First-principles data

a-InGaZnO$_4$ cooled at a rate of 270 × 10¹² K/s, O atom (bonded to 1 In, 1 Ga and 1 Zn at 1.84 to 2.13 Å) (the higher in coupling of 2 such), pristine, quenched model 5 by HSE06 on r2SCAN geometries (remark: such values missed their lab check; a learned potential made the glass) => ¹⁷O quadrupolar coupling constant C_Q 5.76 MHz
bare W(110), F atom (bonded to 2 W of the surface) of adsorbed atomic F, coverage 0.88 per nm² by r2SCAN ΔSCF on r2SCAN+rVV10 geometries (remark: its lab check passed, but had no case like this) => Fermi-referenced F 1s XPS binding energy calibrated to a single measured peak 684.23 eV
Ti_ads on Si-terminated C49-TiSi$_2$(010), ideal surface with the energetically preferred termination by RPBE + transition-state theory with r2SCAN vibrations (remark: the same calculation in r2SCAN missed its lab check on pure metals' adatoms; its lowest form is Si vacancy plus Ti on Si's site plus 2 × Si adatom; a lower path may exist; this ideal face wouldn't be stable in equilibrium) => log10 of the surface-defect hopping diffusivity in cm²/s at 300 °C, parallel to [100] -8.2, base-10 logarithm of the surface mass-transport coefficient δD in cm³ s⁻¹ in the [100] direction at 100 °C, stoichiometric material -30.7, base-10 logarithm of the surface mass-transport coefficient δD in cm³ s⁻¹ in the [100] direction at 300 °C, stoichiometric material -23.7, base-10 logarithm of the surface mass-transport coefficient δD in cm³ s⁻¹ in the [100] direction at 400 °C, stoichiometric material -21.8
polar orthorhombic ZrO$_2$ with Ge substituting for 6.25% of the cations, (111) thin film, in-plane biaxial strain 0%, one Zr$_{30}$Ge$_2$O$_{64}$ quasirandom supercell, homogeneous ferroelectric switching with the path passing through the tetragonal polymorph by r2SCAN (remark: the same calculation in r2SCAN+rVV10 missed its lab check; real films switch at far lower fields) => intrinsic coercive field from the maximum slope of the switching path, forward 8.3 MV/cm, E$_c$,int from the path's maximum slope, backward direction 6.4 MV/cm
Ru(0001) slab with an ordered (2×2) overlayer of O adatoms in threefold hcp positions (¼ monolayer), surface Ru atom (bonded to 9 Ru, and to O of the adsorbate; 1.2 Å below the adsorbate-free surface's top heavy atom) beside intact adsorbed iPrOH, adsorption density 0.99 nm⁻² by r2SCAN+rVV10 => Ru-Ru bond length (min) 2.57 Å, largest bond length d(Ru–Ru) 2.72 Å, bond length between surface Ru and adsorbate O 2.19 Å
gas-phase reaction ZrCl3(O2CH) → ZrCl3 + O2CH by PBE0-D3(BJ) (remark: not checked against measurements) => bond dissociation enthalpy at 298 K 484.5 kJ/mol, entropy of reaction, ΔS$_{rxn}$ (T = 298 K, P = 1 bar) 171 J/(mol K)
amorphous phase of MoSi$_2$, prepared by the melt-quenching technique by PBEsol (remark: a learned potential made the glass) => total DOS per atom at the Fermi energy 0.39 states/(eV atom), energy above the I4/mmm crystal 0.443 eV/atom
MgCp2 adsorbed on bare RuAl(110), coverage 1.00 per nm², reacted: split into MgC5H5 (on Al and Ru) and C5H5 (on Ru), 5 Mg-C bonds opened by vdW-DF2 (remark: the same calculation in r2SCAN+rVV10 missed its lab check; other products may be lower) => reaction energy for chemisorption from the gas, with reaction at the surface (negative = exothermic) -1.34 eV
In$_3$Pd$_2$ (P$\bar{3}$m1, no. 164) by RPBE + Boltzmann transport (remark: the same calculation in r2SCAN missed its lab check) => ρ$_{ph}$ along the a axis at 373 K 14.4 micro-ohm cm, ρ$_c$(373 K), phonon-limited 22.8 micro-ohm cm, direction-averaged phonon-limited resistivity at 373 K 16.4 micro-ohm cm
beta-Si3N4 (P63/m), interstitial Au, in its lowest form at each charge by DD-r2SCAN (remark: not checked against measurements) => P$_{min}$ (q = +1, E$_F$ at VBM), lowest principal value of the elastic dipole tensor P$_{ij}$ (P > 0 for expansion) 3.3 eV, intermediate principal component of the defect elastic dipole in charge state +1, Fermi energy at the valence-band maximum, positive for a defect that expands the host 10.0 eV, P$_{max}$(q = +1, E$_F$ = E$_{VBM}$), largest eigenvalue of the elastic dipole tensor (positive = expansion) 10.0 eV
TiAl$_2$ (Cmmm, no. 65), substitutional Al on the Ti sublattice paired with a single Ti vacancy, in the setting with a < b by r2SCAN + transition-state theory with r2SCAN vibrations (remark: this method missed its lab check on diffusion in compounds; may not be converged with the cell's size; uses lower magnetic states in which it wasn't relaxed) => lg D of the migrating defect in the [010] direction (b axis), D in cm² s⁻¹, 300 °C -23.9
tetragonal (P42/nmc) Hf$_{0.5}$Zr$_{0.5}$O$_2$ doped with V on 12.5% of the cation sites and charge-compensating vacancies on 3.12% of the cation sites, fully relaxed, single Zr$_{14}$Hf$_{13}$V$_4$O$_{64}$ SQS by r2SCAN (remark: the same calculation in r2SCAN+rVV10 missed its lab check; the tetragonal cell is distorted, and is tetragonal only on average) => energy above the polar orthorhombic phase (Pca2_1) -23.3 meV per formula unit
InCl$_3$(ads) on TiN(111) with NH termination, one NH on every next nitrogen lattice site, not dissociated, surface concentration 1.08E14 cm-2 by r2SCAN+rVV10 (remark: an idealized termination) => slab deformation energy 0.77 eV, adsorbate preparation energy 1.16 eV, interaction energy of the deformed adsorbate and surface -3.82 eV, nonlocal correlation contribution to the adsorption energy (dispersion) -0.52 eV, ΔZPE_ads 0.02 eV, maximum harmonic frequency of the adsorbate 311 cm-1
iodine adatom layer on the silicon-terminated NiSi$_2$(111) surface, simulation cell of 1.15 nm² in the surface plane by optB88-vdW//rev-vdW-DF2 (remark: not checked against measurements) => average formation energy per adsorbate at a coverage of 6.1 nm⁻², relative to gas-phase I2 -1.23 eV, average formation energy per adsorbate at a coverage of 6.9 nm⁻², relative to gas-phase I2 -1.18 eV, average formation energy per adsorbate at a coverage of 7.8 nm⁻², relative to gas-phase I2 -1.16 eV
Ag$_2$La (Imma, no. 74), relaxed using the r2SCAN functional, a the shortest axis and c the longest by LAK + Boltzmann transport with a constant mean free path (remark: the same calculation in r2SCAN missed its lab check; a component's sign depends on the scattering that is assumed) => low-field Hall coefficient R$_0$ for H ∥ a at T = 295 K -3.26 ×10⁻¹⁰ m³/C, ordinary Hall effect (OHE) coefficient in a weak b-axis magnetic field at 295 K (negative for electrons) 1.25 ×10⁻¹⁰ m³/C, normal Hall coefficient at 295 K in a weak magnetic field parallel to c (negative for n-type conduction) -0.135 ×10⁻¹⁰ m³/C, ordinary ⟨R$_H$⟩ (295 K, B → 0, orientation average) -0.715 ×10⁻¹⁰ m³/C
tetragonal TiBaO$_3$ (P4mm, no. 99), Ni interstitial (Ni$_{i}$) by r2SCAN (remark: the perfect host is probably unstable at 0 K) => Q$_{Bader}$(Ni), q = +4 1.26 e, Q$_{Bader}$(Ni), q = +3 1.20 e, Q$_{Bader}$(Ni), q = +2 0.96 e
dissociation of adsorbed Al(CH$_3$)$_2$BrCl into adsorbed Al(CH$_3$)BrCl and CH$_3$ on the Al-terminated Al$_3$Ta(110) surface by harmonic transition-state theory on r2SCAN+rVV10//rev-vdW-DF2 (remark: the same calculation in rev-vdW-DF2 missed its lab check on barriers; only an estimate, as no saddle converged) => decadic logarithm of the forward rate coefficient in s⁻¹ at 200 °C 1.3, decadic logarithm of the forward rate coefficient in s⁻¹ at 300 °C 3.1, decadic logarithm of the forward rate coefficient in s⁻¹ at 400 °C 4.4, log10(k$_{rev}$/s⁻¹) at 300 °C, per site at unit coverages -1.6
indium gallium oxide (amorphous, 1 In per 5 Ga), Ga atom (bonded to 4 O; 3.14 Å from the defect) at interstitial H (charge -1; as H on metal; nearest metals Ga at 1.7 Å, In at 2.3 Å, Ga at 2.5 Å, In at 2.8 Å and In at 3.1 Å) by HSE06 on r2SCAN geometries (remark: such values missed their lab check; a learned potential made the glass; usually not the lowest form at this charge) => quadrupole interaction constant C_Q of the ⁷¹Ga nucleus 26.5 MHz
single gas-phase pair of neutral Ti and Cd atoms, unrestricted formalism, lowest electronic state obtained by scalar-relativistic Hartree-Fock (remark: unlike r2SCAN's) => net unpaired electron count at an internuclear distance of 0.35 Å 2, net unpaired electron count at an internuclear distance of 2.6 Å 2
3C-SiC (F$\bar{4}$3m, no. 216), C-site Ta (Ta$_{C}$), defect charge +1, Ta relaxes away from the ideal site by r2SCAN => on-site force constant of Ta along the softest direction 16.1 eV/Å², on-site force constant of Ta along the intermediate principal axis 37.3 eV/Å², on-site IFC of Ta (stiffest axis) 37.3 eV/Å²
gas-phase dissociation Se(SiMe3)F → Se(SiMe3) + F by B2GP-PLYP-D3(BJ)//ωB97X-D3(BJ) (remark: not checked against measurements) => BDE at 0 K 3.25 eV
α-cristobalite SiO$_2$(101) surface with 4.9 single silanol groups per nm², C atom (in C7H11NZr; bonded to 3 H and N; one of 2 alike) of the adsorbed product of the step O-Zr(C5H5)(NMe2)2* + H → O-Zr(C5H5)(NMe2)* + HNMe2 (earlier: ZrCp(NMe2)3 binds at O-H and loses NMe2 as HNMe2), adsorption density 0.61 nm⁻² by HSE06 ΔSCF on r2SCAN+rVV10 geometries (remark: its lab check passed, but had no case like this; the product may have lower forms) => binding energy E$_b$ of the carbon 1s level with respect to the vacuum level of the surface without adsorbates (calibrated to one measured line) 290.44 eV
NH$_2$/H-terminated Si(100)-(2×1) (one of each per dimer, all NH$_2$ on the same side of the dimer row), F atom (bonded to Si of the surface; one of 3 alike) of reacted ClF3 (split into Cl (on Si) and 3 × F (on Si)), adsorption density 0.85 nm⁻² by PBEsol ΔSCF on r2SCAN+rVV10 geometries (remark: other products may be lower) => binding energy E$_b$ of the fluorine 1s level with respect to the vacuum level of the surface without adsorbates (calibrated to one measured line) 689.26 eV
interstitial F in amorphous In-Ga-Zn oxide (In:Ga:Zn = 1:1:2), at a site where it rests at charge -1 as a fluoride ion, with F bonded to In at 2.15 Å, In at 2.19 Å, Zn at 2.20 Å, In at 2.28 Å, Fermi level at the conduction band minimum, against ½F2 by HISS (remark: a learned potential made the glass; not checked against measurements; one site in one model) => energy required to form the defect in charge state -1 -3.21 eV